Calculated properties

PdAuSn2 (P-3m1), (10-10) face, d_slab = 10.8 Å
functional: DFT (PBEsol)
vacuum work function: 4.34 eV